First-principles data

Crystal, Symmetry, System, Method, "Seebeck coefficient with 10²⁰ electrons per cm³ at 300 K, with scattering in proportion to the density of states [μV/K]", "Seebeck coefficient with 10²⁰ holes per cm³ at 300 K, with scattering in proportion to the density of states [μV/K]"
cubic Fe₂SiTi, Fm3̄m, "temperature: 300, doping: 20", scattering in proportion to the density of states in r²SCAN, -319, 99